Calculated properties

With r2SCAN+rVV10, we obtain for Y4TeS2 in R-3m a plasma frequency anisotropy ωp,mid/ωp,max along the principal axes of 1, a solar absorption efficiency of a flat surface of 50 %, a visible light transmission (VLT) at 10 nm film thickness of 44 %, a plasmonic quality factor −ε1/ε2 at 633 nm of 0.12, a reflectance (633 nm) of 50 % and a reflectivity difference ΔR between polarisations at λ = 633 nm of 3 points.
Calculations on Rh₆CaAs₄ in P6̄m2, No. 187 with r²SCAN yield a plasma frequency anisotropy ωp,mid/ωp,max along the principal axes of 1, a solar absorption efficiency of a flat surface of 48 %, a visible light transmission (VLT) at 10 nm film thickness of 21 %, a plasmonic quality factor −ε1/ε2 at 633 nm of 0.00, a reflectance (633 nm) of 50 % and a reflectivity difference ΔR between polarisations at λ = 633 nm of 4 points.
With r²SCAN, we obtain for HfGeS in P4/nmm, No. 129 a plasma frequency anisotropy ωp,mid/ωp,max along the principal axes of 1, a solar absorption efficiency of a flat surface of 53 %, a visible light transmission (VLT) at 200 nm film thickness of 0.00 %, a plasmonic quality factor −ε1/ε2 at 555 nm of 0.00, a reflectance (555 nm) of 43 % and a reflectivity difference ΔR between polarisations at λ = 555 nm of 2 points.
With r²SCAN, we obtain for 1T-silicon ditelluride a plasma frequency anisotropy ωp,mid/ωp,max along the principal axes of 1, a solar absorption efficiency of a flat surface of 59 %, a visible light transmission (VLT) at 10 nm film thickness of 41 %, a plasmonic quality factor −ε1/ε2 at 633 nm of 0.00, a reflectance (633 nm) of 43 % and a reflectivity difference ΔR between polarisations at λ = 633 nm of 11 points.
With r²SCAN, we obtain for Sc₆GeSe₅ in C2/m, No. 12 a plasma frequency anisotropy ωp,mid/ωp,max along the principal axes of 0.96, a solar absorption efficiency of a flat surface of 53 %, a visible light transmission (VLT) at 10 nm film thickness of 56 %, a plasmonic quality factor −ε1/ε2 at 633 nm of 0.00, a reflectance (633 nm) of 19 % and a reflectivity difference ΔR between polarisations at λ = 633 nm of 1 points.
Calculations on TiHfCN in R3m, No. 160 with r2SCAN+rVV10 yield a plasma frequency anisotropy ωp,mid/ωp,max along the principal axes of 1, a solar absorption efficiency of a flat surface of 46 %, a visible light transmission (VLT) at 10 nm film thickness of 62 %, a plasmonic quality factor −ε1/ε2 at 633 nm of 0.00, a reflectance (633 nm) of 27 % and a reflectivity difference ΔR between polarisations at λ = 633 nm of 0 points.
Calculations on SnPdSm in Pnma, No. 62 with r²SCAN yield a plasma frequency anisotropy ωp,mid/ωp,max along the principal axes of 0.81, a solar absorption efficiency of a flat surface of 51 %, a visible light transmission (VLT) at 10 nm film thickness of 37 %, a plasmonic quality factor −ε1/ε2 at 633 nm of 0.00, a reflectance (633 nm) of 45 % and a reflectivity difference ΔR between polarisations at λ = 633 nm of 18 points.
Calculations on InNi₆Ta in P4/mmm, No. 123 with r²SCAN yield a plasma frequency anisotropy ωp,mid/ωp,max along the principal axes of 1, a solar absorption efficiency of a flat surface of 35 %, a visible light transmission (VLT) at 10 nm film thickness of 18 %, a plasmonic quality factor −ε1/ε2 at 633 nm of 0.41, a reflectance (633 nm) of 68 % and a reflectivity difference ΔR between polarisations at λ = 633 nm of 5 points.
With r2SCAN+D4, we obtain for Ag₃Hf in P4/nmm, No. 129 a plasma frequency anisotropy ωp,mid/ωp,max along the principal axes of 1 and a solar absorption efficiency of a flat surface of 31 %.
With r²SCAN, we obtain for Ta₅Se₂ in I4/mmm, No. 139 a plasma frequency anisotropy ωp,mid/ωp,max along the principal axes of 1, a solar absorption efficiency of a flat surface of 47 %, a visible light transmission (VLT) at 10 nm film thickness of 27 %, a plasmonic quality factor −ε1/ε2 at 633 nm of 0.00, a reflectance (633 nm) of 51 % and a reflectivity difference ΔR between polarisations at λ = 633 nm of 6 points.
With r²SCAN, we obtain for Pd₅Se₂ in C2/c, No. 15 a plasma frequency anisotropy ωp,mid/ωp,max along the principal axes of 0.91, a solar absorption efficiency of a flat surface of 41 %, a visible light transmission (VLT) at 10 nm film thickness of 32 %, a plasmonic quality factor −ε1/ε2 at 633 nm of 0.23, a reflectance (633 nm) of 53 % and a reflectivity difference ΔR between polarisations at λ = 633 nm of 10 points.
With r²SCAN, we obtain for Ga₉Ni₂Tm₃ in Immm, No. 71 a plasma frequency anisotropy ωp,mid/ωp,max along the principal axes of 0.97, a solar absorption efficiency of a flat surface of 42 %, a visible light transmission (VLT) at 10 nm film thickness of 18 %, a plasmonic quality factor −ε1/ε2 at 800 nm of 0.00, a reflectance (800 nm) of 58 % and a reflectivity difference ΔR between polarisations at λ = 800 nm of 17 points.
With r²SCAN, we obtain for Cu₆Th₅ in Cmmm, No. 65 a plasma frequency anisotropy ωp,mid/ωp,max along the principal axes of 0.86, a solar absorption efficiency of a flat surface of 30 %, a visible light transmission (VLT) at 10 nm film thickness of 20.9 %, a plasmonic quality factor −ε1/ε2 at 555 nm of 0.80, a reflectance (555 nm) of 70 % and a reflectivity difference ΔR between polarisations at λ = 555 nm of 2 points.
Calculations on Pt₃Sr₃Si in C2/m, No. 12 with r²SCAN yield a plasma frequency anisotropy ωp,mid/ωp,max along the principal axes of 0.70, a solar absorption efficiency of a flat surface of 52 %, a visible light transmission (VLT) at 10 nm film thickness of 43 %, a plasmonic quality factor −ε1/ε2 at 633 nm of 0.00, a reflectance (633 nm) of 42 % and a reflectivity difference ΔR between polarisations at λ = 633 nm of 21 points.
Calculations on Sc₄SbTe₄ in C2/m, No. 12 with r2SCAN+rVV10 yield a plasma frequency anisotropy ωp,mid/ωp,max along the principal axes of 0.95, a solar absorption efficiency of a flat surface of 64 %, a visible light transmission (VLT) at 10 nm film thickness of 38 %, a plasmonic quality factor −ε1/ε2 at 633 nm of 0.00, a reflectance (633 nm) of 37 % and a reflectivity difference ΔR between polarisations at λ = 633 nm of 4 points.
Calculations on CoWB in Pnma, No. 62 with r²SCAN yield a plasma frequency anisotropy ωp,mid/ωp,max along the principal axes of 0.76, a solar absorption efficiency of a flat surface of 40 %, a visible light transmission (VLT) at 200 nm film thickness of 0.00 %, a plasmonic quality factor −ε1/ε2 at 555 nm of 0.00, a reflectance (555 nm) of 58 % and a reflectivity difference ΔR between polarisations at λ = 555 nm of 8 points.
Calculations on Zr₅O₂ in C2/c, No. 15 with r²SCAN yield a plasma frequency anisotropy ωp,mid/ωp,max along the principal axes of 0.74, a solar absorption efficiency of a flat surface of 46 %, a visible light transmission (VLT) at 200 nm film thickness of 0.00 %, a plasmonic quality factor −ε1/ε2 at 555 nm of 0.00, a reflectance (555 nm) of 50 % and a reflectivity difference ΔR between polarisations at λ = 555 nm of 4 points.
With r²SCAN, we obtain for CrTa₂B₂ in P4/mbm, No. 127 a plasma frequency anisotropy ωp,mid/ωp,max along the principal axes of 0.88, a solar absorption efficiency of a flat surface of 43 %, a visible light transmission (VLT) at 10 nm film thickness of 19.8 %, a plasmonic quality factor −ε1/ε2 at 555 nm of 0.00, a reflectance (555 nm) of 53 % and a reflectivity difference ΔR between polarisations at λ = 555 nm of 1 points.
With r²SCAN, we obtain for Nb2Ni5 in Ibam a plasma frequency anisotropy ωp,mid/ωp,max along the principal axes of 0.72, a solar absorption efficiency of a flat surface of 37 %, a visible light transmission (VLT) at 10 nm film thickness of 12 %, a plasmonic quality factor −ε1/ε2 at 633 nm of 0.00, a reflectance (633 nm) of 61 % and a reflectivity difference ΔR between polarisations at λ = 633 nm of 7 points.
With r²SCAN, we obtain for Sn₂AlZr₅ in I4/mcm, No. 140 a plasma frequency anisotropy ωp,mid/ωp,max along the principal axes of 0.60, a solar absorption efficiency of a flat surface of 47 %, a visible light transmission (VLT) at 10 nm film thickness of 29 %, a plasmonic quality factor −ε1/ε2 at 633 nm of 0.00, a reflectance (633 nm) of 46 % and a reflectivity difference ΔR between polarisations at λ = 633 nm of 5 points.
Calculations on Pd3C in R-3c with r²SCAN yield a plasma frequency anisotropy ωp,mid/ωp,max along the principal axes of 0.81, a solar absorption efficiency of a flat surface of 44 %, a visible light transmission (VLT) at 10 nm film thickness of 30 %, a plasmonic quality factor −ε1/ε2 at 633 nm of 0.03, a reflectance (633 nm) of 50 % and a reflectivity difference ΔR between polarisations at λ = 633 nm of 6 points.
With r²SCAN, we obtain for Bi₂PdCa in P4/nmm, No. 129 a plasma frequency anisotropy ωp,mid/ωp,max along the principal axes of 1, a solar absorption efficiency of a flat surface of 31 %, a visible light transmission (VLT) at 10 nm film thickness of 47 %, a plasmonic quality factor −ε1/ε2 at 633 nm of 1.33, a reflectance (633 nm) of 72 % and a reflectivity difference ΔR between polarisations at λ = 633 nm of 31 points.
Calculations on C15 W₂Zr with r²SCAN yield a plasma frequency anisotropy ωp,mid/ωp,max along the principal axes of 1, a solar absorption efficiency of a flat surface of 41 %, a visible light transmission (VLT) at 200 nm film thickness of 0.00 %, a plasmonic quality factor −ε1/ε2 at 555 nm of 0.00, a reflectance (555 nm) of 60 % and a reflectivity difference ΔR between polarisations at λ = 555 nm of 0 points.
Calculations on Ru₇Lu₄Ge₆ in Im3̄m, No. 229 with r²SCAN yield a plasma frequency anisotropy ωp,mid/ωp,max along the principal axes of 1, a solar absorption efficiency of a flat surface of 46 %, a visible light transmission (VLT) at 10 nm film thickness of 22 %, a plasmonic quality factor −ε1/ε2 at 300 nm of 0.00, a reflectance (300 nm) of 39 % and a reflectivity difference ΔR between polarisations at λ = 300 nm of 0 points.